Within RPBE//r²SCAN+rVV10, GaN(10-10) slab, initially bare, with H surface coverage of 2.0 atoms per square nanometre (surface unit cell of 0.99 nm²) is found to have a vacuum level shift relative to the unmodified surface, referenced to the electrostatic potential deep in the slab of -0.03 eV.

Within DFT (PBEsol), the band of the C-H stretch of CH3 bonded to C (the higher in wavenumber of 2 such; 2 modes per cell) at the reacting site after the step SiH3(NiPr2) → SiH3* + NiPr2* on bare Ru(0001) (1.0 nm² cell) (remark: not checked against measurements; the product may have lower forms) is found to have an integrated IR absorption intensity per cell, polarised along the surface normal of 20 km/mol.

The reaction Si-O + CH3OH → Si-OCH3 + H-O of one molecule with one Si-O bond in porous organosilica glass (SiCOH) with Me/Si = 2/3 (simulation cell: Si<sub>27</sub>C<sub>18</sub>O<sub>45</sub>H<sub>54</sub>) (one bond chosen as representative, 1.62 Å long, coordination 3 O + 1 C at the attacked Si and 2 Si at the leaving O, angle at that O 150°) was studied in rev-vdW-DF2 on r²SCAN+rVV10 geometries (remark: barely checked against measurements; the glass is a bond-switching model; probably about 0.2 eV too low, to judge by coupled cluster on molecules), where its relative TS energy ΔE<sub>TS</sub> (w.r.t. the gas-phase reactant and guest-free glass) equals 1.22 eV and its activation energy relative to the molecule's lowest-energy state next to the bond equals 1.61 eV.

a near-interfacial (V_O + N) defect in the a-Al<sub>2</sub>O<sub>3</sub>/bixbyite In<sub>2</sub>O<sub>3</sub>(001) heterostructure (distance to interface 1: 4.7 Å, bixbyite In<sub>2</sub>O<sub>3</sub> side) was studied in HISS (remark: one site in one model; a metastable level in HSE06; the same calculation in HSE06 missed its lab check), where its ε(+3/+2) relative to the valence band maximum of bixbyite In<sub>2</sub>O<sub>3</sub> equals 1.83 eV.

Within r²SCAN molecular dynamics, one impact of a neutral 25 eV N atom on two-dimensional MoS<sub>2</sub> monolayer (normal incidence, impact parameters 1.44 Å and 1.89 Å to two topmost S atoms, T = 0 K) (remark: not checked against measurements; one trajectory, not a mean) is found to have a number of target bonds broken and not re-formed of 0.00.

Cl-covered buckled-dimer Si<sub>0.5</sub>Ge<sub>0.5</sub>(100)-p(2×2) (1.6 Cl per nm², starting from the bare surface) (surface unit cell of 1.23 nm²) was studied in r²SCAN+rVV10 (remark: one random arrangement of the alloy), where its average Bader charge, before surface modification, on surface Si atoms that receive 1 added Cl equals -0.06 e, its q_Si from Bader analysis, averaged over surface Si with 1 bonded added Cl, after modification equals 0.73 e, its mean back-bond length before the modification step for surface silicon that takes up 1 added Cl (only bonds to germanium and silicon that remain intact) equals 2.379 Å and its avg. length of intact Si–Ge/Si–Si back bonds, after modification, surface Si with 1 added Cl equals 2.414 Å.

An N atom (in C12H33HfN4; bonded to H, 2 C and Hf) of reacted Hf(NEtMe)4 (turned into C12H33HfN4 (with H from the slab, on Hf and O)) on hydroxylated monoclinic HfO2(-111), with 2.3 terminal OH, 2.3 bridging OH and 2.3 H2O per nm² (coverage 0.76 per nm²) was studied in r²SCAN ΔSCF on r²SCAN+rVV10 geometries (remark: not checked against measurements; other products may be lower), where its nitrogen 1s core-level shift (CLS) from the N site with 2 C and one Hf as nearest neighbours in an isolated Hf(NEtMe)4 molecule equals 1.86 eV, its initial-state N 1s binding energy shift with respect to N bound to 2 C and Hf in gaseous TEMAH equals 2.19 eV and its N 1s final-state shift vs. N bonded to 2 C and Hf in TEMAHf vapor equals -0.33 eV.

Within rev-vdW-DF2, the reaction NiI* → Ni* + I* on Ni/Si-terminated NiSi(010) (axes b < a < c) (remark: this method missed its lab check) is found to have an activation energy from the adsorbed reactant of 0.29 eV.

Within RPBE on rescaled rev-vdW-DF2 geometries, F ingress at the Si-terminated (112) face of MoSi<sub>2</sub> (tetragonal) (weakest-bound of 8 F adatoms per supercell (9.7 atoms/nm²), from its preferred subsurface site in the top 2.15 Å to its preferred site 2.15 to 4.3 Å below the surface, others still adsorbed) (remark: not checked against measurements; a whole plane shifted sideways, so it may depend on the slab's size; a lower route may have been missed) is found to have a ZPE-uncorrected overall barrier of 1.21 eV.

Within r2SCAN meta-GGA, an O atom (neighbours Ga at 1.82 Å (which has 4 O), Ga at 1.83 Å (4 O), Zn at 2.05 Å (3 O); 2.93 Å from the defect) at an O vacancy holding two H (charge 0; as two H on metals; the missing O was bonded to 2 Ga and 1 Zn; nearest metals Ga at 1.7 Å, Ga at 2.0 Å, Zn at 2.4 Å, Zn at 3.0 Å and Zn at 3.3 Å) in amorphous Ga-Zn oxide (Ga:Zn = 1:1) (remark: not checked against measurements; a learned potential made the glass; with the core hole its sign may differ) is found to have an initial-state O 1s binding energy relative to the average for oxygen in the defect-free film of 0.17 eV and an O 1s BE shift (initial state only, same atom, defective minus pristine) of 1.00 eV.

Within PBE0-D3(BJ)//ωB97X-D3(BJ), the gas-phase dissociative ionization e⁻ + AlMe2(iPr-amd) → AlMe(iPr-amd)⁺ + CH3 + 2 e⁻ (iPr-amd: N,N'-diisopropylacetamidinato) (remark: not checked against measurements) is found to have a thermochemical threshold at 0 K of 8.36 eV.

Within RPBE on r²SCAN geometries, an La atom dissolved interstitially in amorphous Ni<sub>60</sub>Nb<sub>40</sub> (initial guess: largest voids, structure relaxed, mean across sites) (remark: the same calculation in r2SCAN missed its lab check; a learned potential made the glass; other atoms move most in some hops; single hops understate the barrier to diffusion) is found to have an activation energy of the lowest-barrier elementary jump of 1.64 eV.